Compound	Symmetry	Functional	Result
Zr₂Pt₂Ga	C2/c, monoclinic	r2SCAN	interband ε2 (3 eV) 13; interband ε2 (5 eV) 9.7
LaCu2AlS4	I222	HSE06	calculated least direct gap 1.43 eV; calculated band gap with spin-orbit coupling 1.24 eV